First-principles data

Formula; Case; Theory; Remark; log10 of the reverse reaction rate per site in s⁻¹ at unit coverages and 300 °C
surface step Ru(cyclo[CH2CHCHCHCHCH])* → Ru* + cyclo[CH2CHCHCHCHCH]* on O-precovered Ru(10-15) (11.8 O nm⁻²); A = 1.35 nm²; harmonic transition-state theory on optB88-vdW//rev-vdW-DF2; "the same calculation in rev-vdW-DF2 missed its lab check on clean surfaces' barriers; the layer rearranges into a higher form than its reference, and a lower one may exist; an adsorbed state may be short-lived; the barrier may be too high, as the path starts above the reactants' lowest state; the search may have missed a lower arrangement of the layer; a lower path may have been missed; only an estimate, as no saddle converged"; -0.2